First-principles data

When tetragonal LiCd2P2 (I4/mmm) is calculated with DFT-LDA, the N(E) within ~0.2 eV of EF is 0.385 states/eV per atom.
We ran GGA-PBE on hexagonal NaAu2 (P6/mmm) and found that its N(E) within ~0.2 eV of EF is 0.238 states/eV per atom and its average Fermi velocity is 12.80 10⁵ m/s.
We ran LAK on cubic LuPd2Pb (Fm-3m) (constrained to the LuPd2Sn lattice) and found that its N(E) within ~0.2 eV of EF is 0.434 states/eV per atom and its average Fermi velocity is 6.482 10⁵ m/s.
When SrAl2Si2 (P-3m1) is calculated with GGA-PBEsol, the N(E) within ~0.2 eV of EF is 0.151 states/eV per atom, the direction-averaged ωp is 2.077 eV, the c-axis Drude plasma frequency is 1.401 eV, the (ρλ)_avg over directions is 58.03 10⁻¹⁶ Ω m², the basal-plane resistivity scaling figure of merit (ρ0λ) is 48.02 10⁻¹⁶ Ω m² and the ρ0λ along c is 99.49 10⁻¹⁶ Ω m².